[rev-vdW-DF2] Al/Ru-terminated RuAl(110) with adsorbed RuCl: shortest Ru-Ru bond length at the adsorbate/surface interface = 2.34 Å, d_min(Ru–Al), adsorbate Ru to surface Al = 2.63 Å, Ru–Cl bond length in the adsorbate = 2.23 Å